Q: What does HISS give for a Si dangling orbital (•Si≡Ge2O) in the near-interface region of HfO2/SiO2 on (001)-oriented Si0.75Ge0.25 strained to the Si lattice (0.4 Å into the Si0.75Ge0.25 from interface 4, the lower (001) face of Si0.75Ge0.25 against SiO2, total charge 0, reaction: Si-H + HF → Si-F + H2) (remark: one path at one site in one model; an end point may not be fully relaxed; not checked against measurements)?
A: The transition state (TS) energy with the non-interacting neutral passivated defect and HF gas molecule as the reference is 1.38 eV and the reaction energy referenced to isolated reactants, with the products fully separated is -1.22 eV.

Q: What does DFT (r2SCAN) give for an AsGaIn≡As• centre near the interface of Al2O3 on As-terminated In0.5Ga0.5As(001) (1.3 Å into the In0.5Ga0.5As from interface 1, the upper As-terminated (001) face of In0.5Ga0.5As against Al2O3, total charge 0, reaction: As-H + HF → As-F + H2) (remark: one path at one site in one model; an end point may not be fully relaxed; more than one step, with one saddle converged; not checked against measurements)?
A: The transition state (TS) energy with the non-interacting neutral passivated defect and HF gas molecule as the reference is 1.20 eV.